Computed values

isolated neutral Ne–Sr atom pair, lowest-energy spin-unrestricted solution found by scalar-relativistic PBE0 (remark: unlike r2SCAN's) => excess of α over β electrons at an interatomic distance of 0.3 Å 2, excess of α over β electrons at an interatomic distance of 0.35 Å 2, excess of α over β electrons at an interatomic distance of 0.4 Å 2, excess of α over β electrons at an interatomic distance of 0.45 Å 2, excess of α over β electrons at an interatomic distance of 0.5 Å 2, excess of α over β electrons at an interatomic distance of 0.6 Å 2
clean Si(001)-2×1 terminated by a monolayer of Sb, neutral Sb atom on Si's site, 2.36 nm² supercell by rev-vdW-DF2//r2SCAN+rVV10 (remark: r2SCAN+rVV10 missed its lab check; includes a rearrangement of the surface) => third-layer segregation energy under a dimer row, referenced to the ninth layer, negative if favourable 0.12 eV
gaseous Mo(CO)3(CNMe)⁻, anion of: tricarbonyl(methyl isocyanide)molybdenum by ωB97M-V//ωB97X-D3(BJ) => lowest-energy spin multiplicity 2
O-vacancy defect in a-In-Ga-Zn-O of metal composition In:Ga:Zn = 1:1:2 (atomic), 162-atom supercell, sample 5, E_F at the CBM, referenced to ½O2 by HSE06 (relaxed in HSE06) (remark: a learned potential made the glass; not checked against measurements) => site-minimum formation energy, charge +2 2.88 eV, site-minimum formation energy, charge 0 2.48 eV
adsorbed CH3NC(CH3)NCH on Co(0001) by r2SCAN+rVV10//rev-vdW-DF2 (remark: the same calculation in rev-vdW-DF2 missed its lab check) => formation energy relative to CH4(g), NH3(g) and H2(g) 4.67 eV
splitting of Al(CH3O)(CH3)2* into Al(CH3O)(CH3)* and CH3* on the Al3Ta(110) surface with aluminum as the outermost layer by harmonic transition-state theory on rev-vdW-DF2 (remark: this method missed its lab check on barriers; only an estimate, as no saddle converged) => decadic logarithm of the forward rate coefficient in s⁻¹ at 200 °C 12.0, decadic logarithm of the forward rate coefficient in s⁻¹ at 300 °C 12.2, decadic logarithm of the forward rate coefficient in s⁻¹ at 400 °C 12.4, log10 of the reverse rate coefficient in s⁻¹ per surface site at 300 °C, for unit coverages of the reacting species 12.7, log10 of the reactive sticking probability at 300 °C 0.0
Ge⁻ + Cl channel of DEA to gaseous GeCl by PBE0-D3(BJ)//ωB97X-D3(BJ) (remark: not checked against measurements) => 0 K thermochemical threshold energy 2.78 eV
low-density amorphous InGaZnO4 (5.53 g/cm³), 7 non-hydroxyl O atoms (those within 4 Å of the defect) at interstitial H (charge +1; as a hydroxyl; nearest metals In at 2.7 Å, In at 2.7 Å, Ga at 2.9 Å, In at 3.6 Å and Ga at 4.0 Å) by DFT-r2SCAN (remark: not checked against measurements; a learned potential made the glass; without the cell's charged background, about 0.2 eV higher per unit of positive charge) => average defect-induced change in the initial-state O 1s binding energy of the same atoms 0.10 eV
monoclinic hafnia, F in an interstitial position paired with an Al atom occupying a Hf lattice site, charge -1, spin 1/2, about C1 symmetry, nucleus: O with 1 O at 2.07 Å, 3 Hf at 2.19 to 2.24 Å and 1 F at 2.36 Å, part of the defect and with the most spin by DFT-HSE06 (remark: this charge is never the stable one) => ¹⁷O A-tensor eigenvalue of smallest magnitude 42.5 MHz, ¹⁷O A-tensor eigenvalue of intermediate magnitude 43.2 MHz, largest-magnitude principal value of the ¹⁷O hyperfine tensor -254 MHz, core spin-polarisation contribution to A_iso(¹⁷O) 85.9 MHz
gas-phase adduct of NbBr5 with HCOOH preceding protonolysis to Nb(HCOO)Br4 and HBr, singlet state by ωB97X-D3(BJ) => Nb-Br bond length (bond that breaks during the reaction) 2.55 Å, MBO(Nb–Br) for the bond broken during the reaction 0.95, H-O bond length (bond that breaks during the reaction) 0.99 Å, MBO(H–O) for the bond broken during the reaction 0.87, Nb–O distance (bond formed in the reaction) 2.26 Å, Nb-O Mayer bond order (bond formed by the reaction) 0.31
reaction NH3 + Si(OH)(OSiH3)3 → Si(OH)(NH2)(OSiH3)2 + SiH3(OH) in aqueous solution, 1 mol dm⁻³ in pure water, undissociated forms, no explicit solvent by ωB97M-V/C-PCM//B3LYP-D4 (remark: checked against only a few measurements) => ΔG of reaction (25 °C) 55.4 kJ/mol
Cu2O(100) model of the Cu native oxide, with 5.6 bridging OH sites per nm², reaction C6H11O* + H* → C6H12O at a full inhibitor layer of 3-hexyne (bound by hexyne + H* → C6H11*; 2.8 per nm²), surface cell area 1.43 nm² by r2SCAN+rVV10 => d_TS(H–O) of the bond formed in the reaction 1.08 Å, O–H separation at the saddle point for the bond that breaks 1.45 Å, shorter of the two scissile carbon–copper bond distances at the transition state 2.01 Å, longer of the two scissile C–Cu bond lengths in the TS geometry 2.75 Å, O–Cu separation at the saddle point for the bond that breaks 2.21 Å, lower bound on the imaginary frequency of the transition state 263 1/cm
wurtzite-phase Al0.67Sc0.33N(0001) layer between two molybdenum (110) contacts held at the same potential, 6 cation planes thick, ordered alloy with zigzag chains of the rarer cation, bcc Mo strained to fit the film, abrupt single-domain model, at the interface that the polarization points toward by r2SCAN+rVV10 (remark: not checked against measurements) => vertical distance between the outermost film cations and the electrode's surface plane 2.59 Å, buckling Δz of the first electrode plane 0.43 Å, net Bader charge on the half of the electrode adjacent to the interface -3.22 e/nm², avg. Bader charge, outermost film N -2.21 e, signed distance from the film's outermost cation plane to its outermost nitrogen atom (outward positive) -0.31 Å
hydrogen outdiffusion at the iridium (100) surface, 1.7 H/nm², subsurface (≤ 2.15 Å deep) → surface, most stable site of each, w/o tunneling by BEEF-vdW + harmonic transition-state theory on rescaled rev-vdW-DF2 geometries and vibrations (remark: the real surface reconstructs, unlike this one) => log₁₀ rate constant (s⁻¹) at 200 °C 9.7, log₁₀ rate constant (s⁻¹) at 300 °C 10.2, log₁₀ rate constant (s⁻¹) at 400 °C 10.6
ScI3 adsorbate on the Al/Sc-terminated Al3Sc(111) facet by r2SCAN+rVV10//rev-vdW-DF2 (remark: the same calculation in rev-vdW-DF2 missed its lab check) => adsorption energy E_ads (negative = bound) -3.71 eV, formation energy relative to Sc(s), HI(g) and H2(g) -8.03 eV
methylated a-SiO2 (SiOCH model) with 2.8 Si-CH3 and 1.4 OH per nm², bis(2,4-dimethylpentadienyl)ruthenium adsorbed on a full inhibitor layer of (dimethylamino)trimethylsilane (bound by SiMe3(NMe2) + H* → SiC3H9* + C2H7N; 0.7 per nm²), surface cell area 1.45 nm² by transition-state theory on r2SCAN+rVV10 (remark: not checked against measurements; one patch of a glass that a learned potential made; the slab may have a lower form; with estimated vibrations) => log10(k_des/s⁻¹) for molecular desorption at 150 °C 12.4
gaseous RhF3, name: rhodium trifluoride by ωB97M-V//ωB97X-D3(BJ) => lowest-energy spin multiplicity 3
B_Sn point defect in suspended monolayer 1T-SnS2 by DFT-HSE06 (remark: a further charge may be stable; a charge is only barely stable) => stable charge state at midgap Fermi level 1 e, q_max (stable charge states) 2 e, smallest stable q (signed) -1 e
gaseous AlCl3, name: aluminium trichloride by B2GP-PLYP-D3(BJ)//ωB97X-D3(BJ) => ionisation energy (vertical) 11.77 eV, adiabatic ionisation energy 11.38 eV
self-trapped holes (a peroxide at charge +2) in amorphous In-Ga-Zn oxide (In:Ga:Zn = 2:1:2), on atoms within a few Å of an O site at the top of the valence band, originally bonded to Zn at 1.98 Å, In at 2.13 Å, In at 2.14 Å, Fermi level at the conduction band minimum, against the perfect film by DFT-HSE06 (remark: a learned potential made the glass; not checked against measurements, and a related check on crystals missed; one site in one model) => formation energy of the defect in the +2 charge state 2.18 eV
β-Ga2O3:Si (C2/m, [Si] = 9.5×10²⁰ cm⁻³, on 2.5% of Ga sites), ordered array of neutral impurities, 4 nearest-neighbor O, pure host's r2SCAN lattice, spin-orbit coupling neglected by HSE06 on r2SCAN geometries (remark: not checked against measurements) => ratio of doped to pristine band group velocity at the Fermi level, with supercell folding corrected for 1.02, band-unfolding weight on the Fermi surface 99 %, silicon admixture in the band at the Fermi energy 0.5 %, fraction of the band on the replaced host atom prior to doping, at the Fermi surface 1.2 %
Mo3B2 [P4/mbm] by r2SCAN+rVV10//rev-vdW-DF2 (remark: not checked against measurements) => heat of formation at 298 K from harmonic phonons -0.423 eV per atom
amorphous In-Ga-Zn-O (In:Ga:Zn = 4:2:3), Ga atom (bonded to 5 O; 3.31 Å from the defect) at an O vacancy holding one H (charge -1; as H on metal; the missing O was bonded to 2 In and 2 Zn; nearest metals In at 2.1 Å, Zn at 2.2 Å, Zn at 2.3 Å, In at 2.4 Å and In at 2.8 Å) by DFT-r2SCAN (remark: not checked against measurements; a learned potential made the glass; it may ionize in a larger cell; metals trap two of the electrons, and in HSE06 such forms are almost never as stable as charge +1; without the cell's charged background, about 0.2 eV higher per unit of positive charge; with the core hole its sign may differ) => ΔE_B(Ga 1s, initial state) with respect to the pristine-film Ga average 0.22 eV, initial-state Ga 1s core-level binding energy shift relative to the same atom in the defect-free structure 0.20 eV
dissociation of SiH2N(C(CH3)(NCH3))(CH3)* into SiHN(C(CH3)(NCH3))(CH3)* and H* on Ru(0001) by harmonic transition-state theory on optB88-vdW//rev-vdW-DF2 (remark: the same calculation in rev-vdW-DF2 missed its lab check on barriers) => log10 of the reverse rate coefficient in s⁻¹ per surface site at 300 °C, for unit coverages of the reacting species 11.6
the gas-phase ion-pair formation e⁻ + Hf(NEtMe)3 → Hf(NEtMe)2⁺ (rearranged) + NEtMe⁻ + e⁻ by B2GP-PLYP-D3(BJ)//ωB97X-D3(BJ) (remark: not checked against measurements) => 0 K thermochemical threshold energy 8.56 eV
amorphous In-Ga-Zn-O (In:Ga:Zn = 2:2:1), In atom (bonded to 6 O at 2.10 to 2.27 Å), melt-quench model no. 7, without defects by HSE06 on r2SCAN geometries (remark: such values missed their lab check, which had only other elements; a learned potential made the glass) => nuclear quadrupole interaction constant C_Q(¹¹⁵In) -210 MHz
amorphous In-Ga-Zn oxide (In:Ga:Zn = 3:1:2), O atom (bonded to 3 In at 2.04 to 2.13 Å), defect-free, quenched sample 6 by LAK on r2SCAN geometries (remark: such values missed their lab check; a learned potential made the glass) => oxygen-17 quadrupolar coupling C_Q 5.64 MHz
LaTe3 [Cmcm], r2SCAN structure, axes a < c < b by PBEsol + Boltzmann transport with a constant mean free path (remark: the same calculation in r2SCAN missed its lab check; without dispersion, so weakly bound layers or chains may lie too far apart; may not be converged; so anisotropic that a polycrystal's value can lie far from the mean; numerically unsure, as it hardly conducts in one direction) => ordinary Hall effect (OHE) coefficient in a weak a-axis magnetic field at 295 K (negative for electrons) -2.47 ×10⁻¹⁰ m³/C, ordinary low-field Hall coefficient R_H for B ∥ b at 295 K (negative for electrons) 0.023 ×10⁻¹⁰ m³/C, normal Hall coefficient at 295 K in a weak magnetic field parallel to c (negative for n-type conduction) -5.44 ×10⁻¹⁰ m³/C, ordinary R_H at 295 K (low-field limit, directional average, negative if electron-like) -2.63 ×10⁻¹⁰ m³/C
hydroxyl-covered (0001) face of alpha-Al2O3 bearing 15.3 bridged OH groups per square nanometre, surface O atom (bonded to 2 Al, and to Hf of the adsorbate; level with the adsorbate-free surface's top heavy atom; one of 2 alike) beside the adsorbed product of the step O-H* + O-Hf(NEtMe)3* → (O)2Hf(NEtMe)2* + HNEtMe (earlier: Hf(NEtMe)4 binds at O-H and loses NEtMe as HNEtMe), adsorbed at a surface density of 0.73 × 10¹⁴ per cm² by r2SCAN ΔSCF on r2SCAN+rVV10 geometries (remark: its lab check passed, but had no case like this; the product may have lower forms) => O 1s core-level binding energy (CLBE, from the surface's pre-adsorption vacuum level, aligned to one measured peak) 534.10 eV, O 1s core-level shift with respect to the substrate line -0.14 eV, initial-state O 1s chemical shift referenced to the substrate signal 0.01 eV, final-state term of ΔE_B(O 1s) relative to the substrate peak -0.15 eV
4H-silicon carbide, Sb diffusing interstitially, path: the lowest for long-range travel within one plane, charge +3 by DFT-r2SCAN (remark: a rival form or path lies close; not checked against measurements) => activation energy for migration under hydrostatic strain, volume change -1.5% 3.972 eV, activation energy for migration under hydrostatic strain, volume change +1.5% 3.884 eV, E_m at -2% biaxial (001) in-plane strain 4.093 eV, E_m at +2% biaxial (001) in-plane strain 3.666 eV, E_m under [100] uniaxial stress at -1% strain (most favourable orientation) 3.880 eV, E_m under [100] uniaxial stress at +1% strain (most favourable orientation) 3.832 eV
clean stepped Si(001)-2×1 with rebonded SB steps, reaction SiH4(g) → SiH3* + H* (dissociative adsorption) at two neighbouring rebonded atoms at a step's foot (bare Si and bare Si), 4.73 nm² supercell by transition-state theory on r2SCAN+rVV10 (remark: this method missed its lab check on barriers; the steps were kept buckled, though a level form with spins is lower in some methods) => log rate (base 10, s⁻¹ per free site) with the gas at 1 Torr as the initial state, at 400 °C 4.7, log rate (base 10, s⁻¹ per free site) with the gas at 1 Torr as the initial state, at 600 °C 4.4, log rate (base 10, s⁻¹ per free site) with the gas at 1 Torr as the initial state, at 800 °C 4.2, log rate (base 10, s⁻¹ per free site) with the gas at 1 Torr as the initial state, at 1000 °C 4.1, log₁₀ of the first-order rate constant for reaction from the adsorbed state, in s⁻¹, at 400 °C 10.8, log₁₀ of the first-order rate constant for reaction from the adsorbed state, in s⁻¹, at 600 °C 11.0
SnO2 (P42/mnm) heavily doped with Ta to 1.7×10²¹ cm⁻³ (6.25% substitution of Sn), periodically doped with neutral impurities, r2SCAN cell parameters from before doping, excluding SOC by DFT-r2SCAN (remark: not checked against measurements) => mean energy of the third-lowest Ta d level in the conduction band (above the valence band edge) 4.56 eV, bottom of the third-lowest Ta d level in the conduction band (above the valence band edge) 4.10 eV, top of the third-lowest Ta d level in the conduction band (above the valence band edge) 4.79 eV, filling of the third-lowest Ta d level in the conduction band 0.0 %, share on Ta of the third-lowest Ta d level in the conduction band 63 %